Calculated properties

TM run on Mo2CrMn3 in R-3m finished: N(E) within ~0.2 eV of E_F = 1.409 states/eV per atom
DFT (r2SCAN) run on Ti3Mo5 in Im-3m, on the lattice of V3Mo5 finished: N(E) within ~0.2 eV of E_F = 1.165 states/eV per atom, shear modulus (VRH average) = 26.45 GPa, Young's modulus (Voigt–Reuss–Hill average) = 76.72 GPa, single-crystal elastic constant C11 = 348.1 GPa, single-crystal elastic constant C12 = 211.2 GPa, single-crystal elastic constant C44 = 12.22 GPa